Calculated properties

Compound; Case; Theory; Remark; Infrared intensity (per cell, field normal to the surface) [km/mol]
(101) surface of α-cristobalite SiO2 with 4.9 Q³ silanols/nm²; "band of the Si-O stretch of OH bonded to Si (mixed with the motion of the slab's own bonds; the higher in wavenumber of 2 such; one mode per cell) at the reacting site before the step O-HfI3* + H2O → O-HfI2(OH)* + HI (earlier: HfI4 binds at O-H and loses I as HI), computational cell 1.6 nm² in area"; rev-vdW-DF2; not checked against measurements; 0.0